With r2SCAN, we obtain for a Ga atom (with a share of the trapped electrons; neighbours O at 1.87, 1.91, 1.96 and 1.99 Å; nearest metal Ga at 2.64 Å; 1.67 Å from the defect) at an O vacancy (charge 0; the missing O was bonded to 3 Ga; nearest metals Ga at 1.7 Å, Ga at 1.7 Å, Ga at 2.1 Å, Ga at 3.1 Å and Ga at 3.2 Å) in amorphous Ga2O3 (remark: a learned potential made the glass) a gain of s electrons in the atom's sphere (relative to the same atom without the defect) of 0.05. Calculations on the gas-phase ion-pair formation e⁻ + Zr(OMe)4(NCMe) → Zr(OMe)3(NCMe)⁺ + OCH3⁻ + e⁻ (NCMe: acetonitrile) with PBE0-D3(BJ)//ωB97X-D3(BJ) (remark: not checked against measurements) yield a thermochemical threshold energy at 0 K of 7.17 eV. With r2SCAN molecular dynamics, we obtain for the recoil ejection of Zn from the surface of wz-ZnO(10-10) (bare, then O exchanged for 2 F, 0.7/nm²) (kick along the outward normal to the Zn atom, which has 2 Zn-O and 2 Zn-F bonds to the surface and lies 1.36 Å below the highest atom, 1.34 nm² cell at 0 K, one trajectory after a recoil of 9.324 eV, the departing fragment being the kicked atoms with any ligands that hung on them, less any that have broken away) a kinetic energy of the departing fragment along the normal (at 10.09 fs) of 7.68 eV, a kinetic energy of the departing fragment along the normal (at 22.37 fs) of 5.00 eV, a kinetic energy of the departing fragment along the normal (at 37.25 fs) of 3.34 eV, a kinetic energy of the departing fragment along the normal (at 54.99 fs) of 2.33 eV, a kinetic energy of the departing fragment along the normal (at 72.99 fs) of 1.87 eV and a kinetic energy of the departing fragment along the normal (at 96.99 fs) of 1.85 eV. Calculations on a pair made of substitutional Se on the P site and the In vacancy (SeP–VIn) in zincblende InP (F-43m) (charge -1, spin 1/2, about Cs symmetry, nucleus: In with 4 P at 2.55 to 2.57 Å, 2.55 Å from the atom with the most spin) with r2SCAN on HSE06 geometries (remark: the isotropic part lacks core polarization; in a test radical the isotropic part was over 25% off the all-electron value) yield an isotropic ¹¹⁵In hyperfine coupling a of -86.3 MHz and an axial ¹¹⁵In hyperfine coupling b (A∥ = a + 2b) of -1.35 MHz.